self-trapped holes (a peroxide at charge +2) in amorphous In-Ga-Zn oxide (In:Ga:Zn = 1:1:4), charge +2, as a peroxide ion, with O bonded to Zn at 2.11 Å, Zn at 2.14 Å, and O bonded to Zn at 2.02 Å, Zn at 2.06 Å, In at 2.35 Å / r2SCAN meta-GGA (remark: a learned potential made the glass; the holes would rather be in the valence band) / bond distance R_O–O: 1.505 Å / ω_max of the defect (harmonic, host fixed): 790 cm-1 / mean QTAIM charge of those O atoms: -0.71 e
interstitial molecular O₂ in amorphous indium zinc oxide (In:Zn = 1:2), charge -1, as a superoxide ion, with O bonded to Zn at 2.11 Å, Zn at 2.16 Å, and O bonded to In at 2.28 Å / r2SCAN meta-GGA (remark: a learned potential made the glass) / bond distance R_O–O: 1.328 Å / ω_max of the defect (harmonic, host fixed): 1150 cm-1 / mean QTAIM charge of those O atoms: -0.42 e
self-trapped holes (a peroxide at charge +2) in amorphous Ga-Zn oxide (Ga:Zn = 5:1), charge +2, as a peroxide ion, with O bonded to Ga at 1.99 Å, Zn at 2.02 Å, and O bonded to Ga at 1.89 Å, Zn at 1.94 Å / r2SCAN meta-GGA (remark: a learned potential made the glass; the holes would rather be in the valence band) / bond distance R_O–O: 1.528 Å / ω_max of the defect (harmonic, host fixed): 827 cm-1 / mean QTAIM charge of those O atoms: -0.72 e
interstitial molecular O₂ in amorphous In-Ga-Zn-O with In:Ga:Zn of 1:4:1, charge -2, as a peroxide ion, with O bonded to Ga at 2.07 Å, In at 2.26 Å, and O bonded to Zn at 2.04 Å, Ga at 2.04 Å / r2SCAN meta-GGA (remark: a learned potential made the glass) / bond distance R_O–O: 1.490 Å / ω_max of the defect (harmonic, host fixed): 849 cm-1 / mean QTAIM charge of those O atoms: -0.71 e
self-trapped-hole peroxide state (q = +2) in a-In-Ga-Zn-O with In:Ga:Zn = 1:3:6, charge +2, as a peroxide ion, with O bonded to Zn at 2.01 Å, Zn at 2.09 Å, Zn at 2.14 Å, and O bonded to Ga at 1.92 Å, Zn at 1.97 Å / r2SCAN meta-GGA (remark: a learned potential made the glass; the holes would rather be in the valence band) / bond distance R_O–O: 1.489 Å / ω_max of the defect (harmonic, host fixed): 868 cm-1 / mean QTAIM charge of those O atoms: -0.70 e
interstitial O in amorphous In-Ga-Zn oxide (In:Ga:Zn = 5:1:3), charge 0, as a peroxide ion, with O bonded to Zn at 2.03 Å, In at 2.18 Å, In at 2.65 Å, and O bonded to In at 2.10 Å, In at 2.16 Å / r2SCAN meta-GGA (remark: a learned potential made the glass) / bond distance R_O–O: 1.479 Å / ω_max of the defect (harmonic, host fixed): 892 cm-1 / mean QTAIM charge of those O atoms: -0.71 e
self-trapped-hole peroxide state (q = +2) in a-In-Ga-Zn-O with In:Ga:Zn = 3:1:2, charge +2, as a peroxide ion, with O bonded to Zn at 2.08 Å, In at 2.20 Å, and O bonded to In at 2.22 Å, In at 2.27 Å, Zn at 2.29 Å / r2SCAN meta-GGA (remark: a learned potential made the glass; the holes would rather be in the valence band) / bond distance R_O–O: 1.495 Å / ω_max of the defect (harmonic, host fixed): 842 cm-1 / mean QTAIM charge of those O atoms: -0.71 e
interstitial molecular O₂ in amorphous gallium zinc oxide (Ga:Zn = 1:5), charge -1, as a superoxide ion, with O bonded to Ga at 2.11 Å, Zn at 2.26 Å, Zn at 2.34 Å, and O bonded to Zn at 2.05 Å / r2SCAN meta-GGA (remark: a learned potential made the glass) / bond distance R_O–O: 1.329 Å / ω_max of the defect (harmonic, host fixed): 1144 cm-1 / mean QTAIM charge of those O atoms: -0.42 e
O at an interstitial site in amorphous In-Ga-Zn oxide (In:Ga:Zn = 3:2:1 at. ratio), charge 0, as a peroxide ion, with O bonded to In at 2.11 Å, In at 2.34 Å, In at 2.56 Å, and O bonded to In at 2.17 Å, In at 2.26 Å, In at 2.31 Å / r2SCAN meta-GGA (remark: a learned potential made the glass) / bond distance R_O–O: 1.471 Å / ω_max of the defect (harmonic, host fixed): 914 cm-1 / mean QTAIM charge of those O atoms: -0.72 e
a-In-Ga-O (In:Ga = 3:1) containing an O_i defect, charge 0, as a peroxide ion, with O bonded to In at 2.13 Å, In at 2.32 Å, In at 2.38 Å, and O bonded to In at 2.14 Å, In at 2.15 Å / r2SCAN meta-GGA (remark: a learned potential made the glass) / bond distance R_O–O: 1.493 Å / ω_max of the defect (harmonic, host fixed): 881 cm-1 / mean QTAIM charge of those O atoms: -0.71 e
O-O dimer formed by self-trapped holes (peroxide, defect charge +2) in a-In₂O₃, charge +2, as a peroxide ion, with O bonded to In at 2.20 Å, In at 2.30 Å, In at 2.35 Å, and O bonded to In at 2.27 Å, In at 2.27 Å, In at 2.35 Å / r2SCAN meta-GGA (remark: a learned potential made the glass) / bond distance R_O–O: 1.508 Å / ω_max of the defect (harmonic, host fixed): 827 cm-1 / mean QTAIM charge of those O atoms: -0.72 e
interstitial O in amorphous In-Ga-Zn oxide (In:Ga:Zn = 4:1:1), charge 0, as a peroxide ion, with O bonded to Ga at 1.89 Å, In at 2.26 Å, and O bonded to Zn at 1.98 Å, In at 2.21 Å, Ga at 2.21 Å / r2SCAN meta-GGA (remark: a learned potential made the glass) / bond distance R_O–O: 1.500 Å / ω_max of the defect (harmonic, host fixed): 866 cm-1 / mean QTAIM charge of those O atoms: -0.72 e
self-trapped-hole peroxide state (q = +2) in a-In-Ga-Zn-O with In:Ga:Zn = 5:1:6, charge +2, as a peroxide ion, with O bonded to Zn at 1.98 Å, In at 2.23 Å, and O bonded to Ga at 1.92 Å, In at 2.23 Å / r2SCAN meta-GGA (remark: a learned potential made the glass; the holes would rather be in the valence band) / bond distance R_O–O: 1.490 Å / ω_max of the defect (harmonic, host fixed): 844 cm-1 / mean QTAIM charge of those O atoms: -0.70 e
interstitial molecular O₂ in amorphous In-Ga-Zn-O with In:Ga:Zn of 2:1:3, charge 0, as a triplet O2 molecule, with O bonded to Zn at 2.39 Å, and O bonded to Zn at 2.20 Å, Zn at 2.35 Å / r2SCAN meta-GGA (remark: a learned potential made the glass) / bond distance R_O–O: 1.232 Å / ω_max of the defect (harmonic, host fixed): 1381 cm-1 / mean QTAIM charge of those O atoms: -0.13 e
interstitially incorporated O₂ molecule in underdense amorphous InGaZnO₄ (density 5.24 g cm⁻³), charge -2, as a peroxide ion, with O bonded to Zn at 1.97 Å, In at 2.21 Å, and O bonded to In at 2.16 Å, In at 2.31 Å / r2SCAN meta-GGA (remark: a learned potential made the glass) / bond distance R_O–O: 1.473 Å / ω_max of the defect (harmonic, host fixed): 876 cm-1 / mean QTAIM charge of those O atoms: -0.69 e
interstitial molecular O₂ in amorphous indium gallium oxide (In:Ga = 1:1), charge -1, as a superoxide ion, with O bonded to Ga at 2.03 Å, Ga at 2.23 Å, and O bonded to In at 2.45 Å / r2SCAN meta-GGA (remark: a learned potential made the glass) / bond distance R_O–O: 1.312 Å / ω_max of the defect (harmonic, host fixed): 1199 cm-1 / mean QTAIM charge of those O atoms: -0.40 e